Simulation summary

| crystal | system | method | remark | positive-ion energy change on relaxing from the neutral's geometry [eV] | change in anion energy upon geometry optimization from the neutral structure [eV] |
|---|---|---|---|---|---|
| gaseous IrCl3 | name: iridium trichloride | ωB97M-V//ωB97X-D3(BJ) | a ground state's spin is unsure | -0.17 | -0.33 |
| gaseous GeMe2F | name: fluorodimethylgermanium | ωB97M-V//ωB97X-D3(BJ) | - | -1.16 | -0.68 |